1. initially bare 4H-SiC(11-20), after adsorbing 11.2 Cl per nm², removal of one surface atom as SiCl4(g), 1.07 nm² cell: HSE06//r2SCAN+rVV10 (remark: not checked against measurements; a rebuilt layer, which a real surface needn't reach; an upper bound) lowest removal energy found among the sites, with any ligands supplied by the surface 1.12 eV
2. TiO2-terminated tetragonal SrTiO3(001), initially bare, with 9.9 O per nm² each replaced by 2 F, removal of one surface atom as TiF4(g), 1.21 nm² supercell: RPBE//r2SCAN+rVV10 (remark: not checked against measurements; a rebuilt layer, which a real surface needn't reach; an upper bound; the slab may be too thin) lowest removal energy found among the sites, with any ligands supplied by the surface 1.77 eV
3. initially bare Si(100), with buckled dimers (p(2×2)), after adsorbing 5.1 HBr per nm², removal of one surface atom as SiBr4(g), 1.18 nm² cell: HSE06//r2SCAN+rVV10 (remark: not checked against measurements; a rebuilt layer, which a real surface needn't reach; an upper bound) lowest removal energy found among the sites, with any ligands supplied by the surface 2.54 eV